Calculated properties

Ti2MoAu in P4/mmm, (110) surface, 6.8 Å film by mBEEF (remark: doubtful: it includes the strain energy of another functional's geometry) => surface energy per unit area 1.98 J/m²
CsCl-type YAl(110), 10.1 Å thick layer by SevenNet-l3i5 (machine-learned potential) => surface energy per unit area 0.85 J/m²
AuPtTi(110) in I4mm, tetragonal, 9.4 Å thick layer by r2SCAN+SOC (remark: doubtful: it includes the strain energy of another functional's geometry) => surface energy per unit area 1.54 J/m²
GaVO2(11-20) in R-3m, rhombohedral, 5.5 Å thick layer by r²SCAN => surface energy per unit area 1.06 J/m²
Ni6SiS2 in I4mm, (100) surface, 3.5 Å film by HISS (remark: doubtful: it includes the strain energy of another functional's geometry) => surface energy per unit area 1.17 J/m²
CuLaBaS3(010) in P2_1/m, monoclinic, 6.1 Å thick layer by PBEsol => surface energy per unit area 0.80 J/m²
AgRuSrP(100) in P4/nmm, tetragonal, 7.9 Å thick layer by mBEEF (remark: doubtful: it includes the strain energy of another functional's geometry) => surface energy per unit area 1.09 J/m²
Al2GaPAs2(001) in Immm, orthorhombic, 22.7 Å thick layer by HSE06 (remark: doubtful: it includes the strain energy of another functional's geometry) => surface energy per unit area 0.61 J/m²
TlY2RbS4(11-20) in P-6m2, hexagonal, 4.0 Å thick layer by HISS (remark: doubtful: it includes the strain energy of another functional's geometry) => surface energy per unit area 0.50 J/m²
In6Sn in R-3, (11-20) surface, 14.0 Å film by r²SCAN (remark: doubtful: it includes the strain energy of another functional's geometry) => surface energy per unit area 0.21 J/m²
Zr4N5(001) in C2/m, monoclinic, 6.8 Å thick layer by rMS-RPBEl (remark: doubtful: it includes the strain energy of another functional's geometry) => surface energy per unit area 1.15 J/m²
VAu8 in I4/mmm, (001) surface, 8.0 Å film by SevenNet-0 (machine-learned potential) (remark: not the ground state) => surface energy per unit area 0.93 J/m²
Tl2PdBr2Cl4(100) in I4/mmm, tetragonal, 10.4 Å thick layer by SG4 (remark: doubtful: it includes the strain energy of another functional's geometry) => surface energy per unit area 0.05 J/m²
CaScCu2Ga2 in P-3m1, (11-20) surface, 8.6 Å film by HSE06 (remark: doubtful: it includes the strain energy of another functional's geometry) => surface energy per unit area 1.41 J/m²
NaBa2RuO6 in Fm-3m, (110) surface, 8.7 Å film by HSE06 (remark: doubtful: it includes the strain energy of another functional's geometry) => surface energy per unit area 0.44 J/m²
Al6CuRu2(100) in C2/m, monoclinic, 12.5 Å thick layer by MACE-MPA-0 (machine-learned potential) => surface energy per unit area 1.38 J/m²
WMo2AlN4 in P3m1, (11-20) surface, 4.4 Å film by MACE-MPA-0 (machine-learned potential) => surface energy per unit area 1.35 J/m²
In5NiY3(10-10) in P-62m, hexagonal, 6.4 Å thick layer by PET-OMat-S (machine-learned potential) => surface energy per unit area 0.86 J/m²
Ba4SbBr5(110) in C2/m, monoclinic, 4.7 Å thick layer by LDA (remark: doubtful: it includes the strain energy of another functional's geometry) => surface energy per unit area 0.35 J/m²
Pt5Ti(100) in Cmmm, orthorhombic, 9.7 Å thick layer by PET-MAD-S 1.6 (machine-learned potential) => surface energy per unit area 2.38 J/m²
Mg5Sb(100) in Cmmm, orthorhombic, 4.4 Å thick layer by BEEF-vdW (remark: doubtful: it includes the strain energy of another functional's geometry) => surface energy per unit area 0.68 J/m²
YZn2Ga2 in P4/nmm, (100) surface, 6.1 Å film by r²SCAN => surface energy per unit area 1.24 J/m²
NbPd2 in I4/mmm, (110) surface, 9.4 Å film by LDA (VWN) (remark: doubtful: it includes the strain energy of another functional's geometry) => surface energy per unit area 2.08 J/m²
ordered Cd0.5Hg0.5S(100) in P-4m2, tetragonal, 18.6 Å thick layer by r2SCAN+rVV10+SOC (remark: doubtful: it includes the strain energy of another functional's geometry) => surface energy per unit area 0.47 J/m²